Within B3LYP-D4/C-PCM, the aqueous cleavage of the Si-O bond of Si(OH)3-OSi(OH)3 (a cluster model of SiO2) by H2F3⁻ (3 further explicit waters, etchant at 1 mol/L, associative path) (remark: this method missed its lab check) is found to have a Gibbs energy rise at 25 °C (between the two points that set ωB97M-V's barrier) of 57.4 kJ/mol. Within B3LYP-D4/C-PCM, the aqueous cleavage of the Si-O bond of Si(OH)2-O in the ring Si(OH)2O(Si(OH)2O)2 (a cluster model of strained SiO2) by HF (associative pathway, 3 additional explicit waters, etchant concentration 1 mol/L) (remark: this method missed its lab check) is found to have a Gibbs energy rise at 25 °C (between the two points that set ωB97M-V's barrier) of 40.3 kJ/mol. the breaking of the Si-C bond in a cluster model of SiC or SiCO, Si(OH)F2-CH2SiH3, through acid hydrolysis with H3O⁺ in water (associative pathway, 3 additional explicit waters, etchant concentration 1 mol/L) was studied in B3LYP-D4/C-PCM (remark: this method missed its lab check; probably too high, as the hydronium must stay beside the bond), where its Gibbs energy rise at 25 °C (between the two points that set ωB97M-V's barrier) equals 198.8 kJ/mol. aqueous Si–O hydrolysis (cluster: Si(OH)3-OSi(OH)3, model for: SiO2, reagent: H2O, assisting species: H2SO4) (associative mechanism, 3 additional explicit waters, preformed etchant complex at 1 mol/L) was studied in B3LYP-D4/C-PCM (remark: this method missed its lab check), where its Gibbs energy rise at 25 °C (between the two points that set ωB97M-V's barrier) equals 73.8 kJ/mol.